DFT (r2SCAN) predicts that CaYbH2Cl2 [P4mm] has a Cl 3p orbital occupancy per atom of 5.5 and an occupied Cl 3p band center relative to the valence band maximum of -6.43 eV.
DFT (r2SCAN) predicts that Ag3Te2Se [Immm] has a Se 4p orbital occupancy per atom of 4.7 and an occupied Se 4p band center relative to the Fermi level of -2.73 eV.
DFT (r2SCAN) predicts that orthorhombic Sc6Ni2Sb [Immm] has a Sb 5p orbital occupancy per atom of 4.0 and an occupied Sb 5p band center relative to the Fermi level of -3.71 eV.
r²SCAN+rVV10 predicts that BaZrS3 [Cc] has a Ba 5p orbital occupancy per atom of 6.0, an occupied Ba 5p band center relative to the valence band maximum of -12.60 eV, a Zr 4d orbital occupancy per atom of 2.7, a S 3p orbital occupancy per atom of 4.9 and an occupied S 3p band center relative to the valence band maximum of -2.13 eV.
r²SCAN+rVV10 predicts that CeIn2PuSe4 [P2/m] has a Pu 6d orbital occupancy per atom of 2.0, a Pu 5f orbital occupancy per atom of 5.3, an occupied Pu 5f band center relative to the valence band maximum of -1.08 eV, a Se 4p orbital occupancy per atom of 4.5 and an occupied Se 4p band center relative to the valence band maximum of -2.98 eV.
r²SCAN+U predicts that triclinic Na2CrTi3(PO4)6 [P1] has an O 2p orbital occupancy per atom of 5.0 and an occupied O 2p band center relative to the valence band maximum of -3.10 eV.
DFT (r2SCAN) predicts that tetragonal Cu2AsSe4 [P-42m] has a Cu 3d orbital occupancy per atom of 9.6, an occupied Cu 3d band center relative to the Fermi level of -2.38 eV, an As 4s orbital occupancy per atom of 1.6, an occupied As 4s band center relative to the Fermi level of -12.38 eV, an As 4p orbital occupancy per atom of 2.9 and a Se 4p orbital occupancy per atom of 4.5.
r²SCAN+U gives BiMgFeO5 [P21/c] an O 2p orbital occupancy per atom of 5.1 and an occupied O 2p band center relative to the valence band maximum of -2.45 eV.
r²SCAN+rVV10 gives monoclinic Y4IrTe2S [P2/m] an Y 4d orbital occupancy per atom of 2.0, an occupied Y 4d band center relative to the Fermi level of -3.03 eV, an Ir 5d orbital occupancy per atom of 8.1, an occupied Ir 5d band center relative to the Fermi level of -2.65 eV, a Te 5s orbital occupancy per atom of 1.7 and an occupied Te 5s band center relative to the Fermi level of -12.14 eV.
DFT (r2SCAN) predicts that orthorhombic CoNi3P2 [Ibam] has a Co 3d orbital occupancy per atom of 8.0, an occupied Co 3d band center relative to the Fermi level of -2.69 eV, a Ni 3d orbital occupancy per atom of 8.8, an occupied Ni 3d band center relative to the Fermi level of -2.61 eV, a P 3p orbital occupancy per atom of 3.8 and an occupied P 3p band center relative to the Fermi level of -5.97 eV.
DFT (r2SCAN) gives hexagonal Gd3AlVS7 [P63] a S 3p orbital occupancy per atom of 4.7 and an occupied S 3p band center relative to the valence band maximum of -3.40 eV.
DFT (r2SCAN) predicts that La2PdCu [P21/m] has a La 5d orbital occupancy per atom of 2.2, an occupied La 5d band center relative to the Fermi level of -1.89 eV, a La 4f orbital occupancy per atom of 0.1, an occupied La 4f band center relative to the Fermi level of -1.93 eV, a Pd 4d orbital occupancy per atom of 9.2 and an occupied Pd 4d band center relative to the Fermi level of -3.44 eV.
DFT (r2SCAN) gives orthorhombic LaPdAl [Pnma] an Al 3p orbital occupancy per atom of 2.1 and an occupied Al 3p band center relative to the Fermi level of -2.43 eV.
r²SCAN+rVV10 predicts that monoclinic C13H7F4N [Pc] has a C 2p orbital occupancy per atom of 2.6, an occupied C 2p band center relative to the valence band maximum of -5.29 eV, a H 1s orbital occupancy per atom of 0.7, an occupied H 1s band center relative to the valence band maximum of -6.11 eV, a N 2p orbital occupancy per atom of 3.5 and an occupied N 2p band center relative to the valence band maximum of -3.48 eV.
r²SCAN+U gives trigonal Cs3Tl2NpF9 [P-3m1] a Np 6d orbital occupancy per atom of 1.2, an occupied Np 6d band center relative to the valence band maximum of -5.02 eV, a Np 5f orbital occupancy per atom of 3.7, an occupied Np 5f band center relative to the valence band maximum of -1.35 eV, a F 2p orbital occupancy per atom of 5.6 and an occupied F 2p band center relative to the valence band maximum of -3.82 eV.
DFT (r2SCAN) gives Ni4AuSe8 [F-43m] a Ni 3d orbital occupancy per atom of 8.6, an occupied Ni 3d band center relative to the Fermi level of -2.88 eV, an Au 5d orbital occupancy per atom of 9.5, an occupied Au 5d band center relative to the Fermi level of -4.65 eV, a Se 4p orbital occupancy per atom of 4.4 and an occupied Se 4p band center relative to the Fermi level of -3.85 eV.